Simulation summary

1. BaGe2S5 (Fd-3m): hybrid DFT (HSE06) calculated min. direct gap 3.36 eV, calculated E_gap with SO coupling 3.36 eV
2. In6MoO12 (R-3, No. 148): hybrid DFT (HSE06) calculated min. direct gap 3.72 eV, calculated E_gap with SO coupling 3.66 eV
3. Ca2(BO3)(OH)·H2O (P1, No. 1): hybrid DFT (HSE06) calculated min. direct gap 6.28 eV, calculated E_gap with SO coupling 5.96 eV
4. Mg2TaN3 (C2/c, No. 15): GW (G0W0@r2SCAN) calculated min. direct gap 3.74 eV, VBM quasiparticle weight Z 0.77, CBM quasiparticle weight Z 0.80, calculated E_gap with SO coupling 2.96 eV, calculated min. direct gap (incl. SOC) 3.74 eV
5. CeHfGe2O8 (I-4m2): hybrid DFT (HSE06) calculated min. direct gap 3.82 eV, calculated E_gap with SO coupling 3.66 eV, calculated min. direct gap (incl. SOC) 3.69 eV
6. Ag3TaI2F6 (C2/m): DFT (r2SCAN) calculated min. direct gap 2.76 eV, calculated E_gap with SO coupling 2.69 eV
7. Cs2MoI4Cl2 (P-1, No. 2): hybrid DFT (HSE06) calculated min. direct gap 0.42 eV
8. RbSrBr2Cl (Cmcm, No. 63): hybrid DFT (HSE06) calculated min. direct gap 5.84 eV, calculated E_gap with SO coupling 5.76 eV
9. Sr2PbSnSe4 (P2/m): r2SCAN+rVV10 calculated min. direct gap 1.50 eV, calculated E_gap with SO coupling 1.26 eV
10. Cs2LiCaBr5 (Cmc2_1, No. 36): hybrid DFT (HSE06) calculated min. direct gap 5.54 eV, calculated E_gap with SO coupling 5.42 eV, calculated min. direct gap (incl. SOC) 5.42 eV
11. Y2HfO5 (Pnma): hybrid DFT (HSE06) calculated min. direct gap 5.29 eV, calculated E_gap with SO coupling 5.30 eV, calculated min. direct gap (incl. SOC) 5.30 eV
12. Tl2OsBr2Cl4 (C2/m): hybrid DFT (HSE06) calculated min. direct gap 1.45 eV
13. GdCd4O(BO3)3 (Cm, No. 8): hybrid DFT (HSE06) calculated min. direct gap 3.78 eV
14. Na2TlBiBr6 (R3, No. 146): hybrid DFT (HSE06) calculated min. direct gap 3.77 eV, calculated E_gap with SO coupling 2.54 eV, calculated min. direct gap (incl. SOC) 2.55 eV
15. C2H4AgN5O5 (Cc, No. 9): hybrid DFT (HSE06) calculated min. direct gap 4.67 eV, calculated E_gap with SO coupling 4.53 eV
16. Li3CeBi2Se6 (C2/m, No. 12): hybrid DFT (HSE06) calculated min. direct gap 2.50 eV
17. Al2Se3 (aluminum selenide) (P2_1/c, No. 14): r2SCAN+rVV10 calculated min. direct gap 3.04 eV [experimental value: Al2Se3 (defect wurtzite, P63mc): band gap = 3.1 eV (300 K)]
18. K2InPuCl6 (P2_1/c, No. 14): hybrid DFT (HSE06) calculated min. direct gap 3.19 eV
19. SrBeGeO4 (I-4, No. 82): hybrid DFT (HSE06) calculated min. direct gap 6.24 eV, calculated E_gap with SO coupling 6.19 eV
20. Cs2Na2ZnAs2 (R-3m, No. 166): hybrid DFT (HSE06) calculated min. direct gap 1.33 eV, calculated E_gap with SO coupling 1.25 eV
21. Ca2SiO4 (dicalcium silicate) (P2_1/m, No. 11): hybrid DFT (HSE06) calculated min. direct gap 6.45 eV, calculated E_gap with SO coupling 6.45 eV
22. Rb3MgHg2F9 (P-3m1, No. 164): DFT (r2SCAN) calculated min. direct gap 2.62 eV, calculated E_gap with SO coupling 2.43 eV
23. Ca2TaVO6 (P-1, No. 2): hybrid DFT (HSE06) calculated min. direct gap 2.88 eV, calculated E_gap with SO coupling 2.72 eV
24. BaCaO2 (Pnma, No. 62): GW (G0W0@r2SCAN) calculated min. direct gap 4.86 eV, VBM quasiparticle weight Z 0.76, CBM quasiparticle weight Z 0.84, calculated E_gap with SO coupling 4.86 eV, calculated min. direct gap (incl. SOC) 4.86 eV